D022 TaAl3 in I4/mmm was studied in HSEsol, where its D(E) averaged from about 0.4 eV below to about 0.4 eV above E_F equals 0.123 states/eV per atom. intermetallic Ni₄Au₃ in #139 was studied in PBEsol+SOC, where its net magnetization equals 0.3 Bohr magnetons per atom. Within evGW0@PBEsol, ordered GaSe₀.₅S₀.₅ in #31 is found to have a computed minimum vertical band gap of 2.494 eV. Al substituting for Mg in MgCd₃Zn₂O₆ (magnesium cadmium zinc oxide) in #146 (1 in 4) was studied in PBEsol, where its substitution energy E_sub equals -1.2 eV.